N on O's site in α-quartz SiO2 (P3221) (charge +1, spin 1, about C1 symmetry, nucleus: O with 2 Si at 1.58 to 1.64 Å, 2.69 Å from the atom with the most spin) was studied in HSE06 (remark: HSE06, which gave the structure, may spread the hole too far), where its ¹⁷O principal hyperfine coupling constant (smallest in magnitude) equals 1.43 MHz, its oxygen-17 hyperfine interaction tensor eigenvalue with the middle absolute value equals 2.30 MHz, its principal component of A(¹⁷O) with the largest absolute value equals -5.69 MHz and its core-polarization contribution to the ¹⁷O isotropic hyperfine coupling constant equals 2.20 MHz.